TaWC2, (11-20) film, about 7 Å thick, with Mo for the outermost Ta; r2SCAN; near-Fermi-level density of states (DOS, window half-width ≈ 0.2 eV): 0.544 states/eV per atom